[DFT (r2SCAN)] clausthalite (lead(II) selenide), (110) slab, film 10.8 angstroms in thickness: electron affinity (EA) = 4.26 eV; vs expt.: PbSe (Fm-3m): electron affinity = 4.2 eV
[DFT (r2SCAN)] InAlSb2 (P3m1), (11-20) surface, 8.9 Å film: electron affinity (EA) = 3.83 eV
[HSEsol] diamond cubic elemental silicon(111) slab (Fd-3m, #227), d_slab = 15.7 Å, hydrogen termination: electron affinity (EA) = 3.71 eV
[DFT (r2SCAN)] Sn6TeSSe10, 2D slab (remark: doubtful): electron affinity (EA) = 5.25 eV